When IrSnTe (P2₁/c) is calculated with GGA-PBEsol, the energy at which optical absorption first reaches 10 per micrometre is 1.144 eV, the 589 nm reflectivity is 49.60 %, the refractive index at 589 nm is 4.998, the extinction coefficient at 589 nm is 1.922, the refractive index at 193 nm is 1.363 and the extinction coefficient at 193 nm is 2.516.
When CuNbO₃ (P2₁/c) (+1.6% biaxial strain in the (100) plane, other dimensions held) is calculated with r²SCAN, the energy at which optical absorption first reaches 10 per micrometre is 1.535 eV, the 589 nm reflectivity is 32.34 %, the refractive index at 589 nm is 2.951, the extinction coefficient at 589 nm is 1.354, the refractive index at 193 nm is 1.994 and the extinction coefficient at 193 nm is 1.481.
We ran rev-vdW-DF2 on CdMgSe₂ (Pmmn) (on the lattice of PbMgSe2) (remark: doubtful) and found that its energy at which optical absorption first reaches 10 per micrometre is 1.640 eV and its extinction coefficient at 589 nm is 1.363.
We ran HSE on lime (calcia) and found that its energy at which optical absorption first reaches 10 per micrometre is 5.812 eV, its 589 nm reflectivity is 8.688 %, its refractive index at 589 nm is 1.836, its extinction coefficient at 589 nm is 0.000, its refractive index at 193 nm is 2.253 and its extinction coefficient at 193 nm is 0.319. Experiment gives it a refractive index of 1.837 (cubic, 293 K).